Calculated properties

formula	symmetry	case	method	theoretical band gap [eV]
Pb3CdSTe3	Amm2	on the lattice of Pb3ZnSTe3	HSE06	0.92
tetragonal MgZnSe2	P-4m2	+0.75% biaxial strain in the (001) plane	HSE06	2.86
Heusler MnCo2Sb	-	-	LDA (VWN)	0.00
monoclinic CsNaZnS2	C2/c	-	HSE06	3.53